DFT results

## Zr2C (space group R-3m)
r2SCAN results
heat of formation: -0.72 eV/atom

## BaB3C2N (space group No. 63)
r2SCAN results
heat of formation: -0.64 eV/atom

## La2Sc3Ni5 (space group P4/nmm)
r2SCAN results
heat of formation: -0.30 eV/atom

## Ag4MnO3S (space group Pm)
r²SCAN+rVV10 results
heat of formation: -0.74 eV/atom

## MnTaO4 (space group I41md)
r²SCAN+U results
heat of formation: -2.70 eV/atom

## ZnCr2N (space group No. 194)
r2SCAN results
heat of formation: -0.38 eV/atom

## ZrScF7 (space group No. 63)
r²SCAN+rVV10 results
heat of formation: -4.12 eV/atom

## Ga (space group No. 191)
r2SCAN results
heat of formation: 0.16 eV/atom

## MgCaO2 (space group No. 85)
r2SCAN results
heat of formation: -2.98 eV/atom

## Co4Fe2K3As6 (space group No. 12)
r2SCAN results
heat of formation: -0.37 eV/atom

## In4RhCo3 (space group No. 229)
r2SCAN results
heat of formation: -0.01 eV/atom

## GeV3OS4 (space group No. 143)
r²SCAN+rVV10 results
heat of formation: -1.22 eV/atom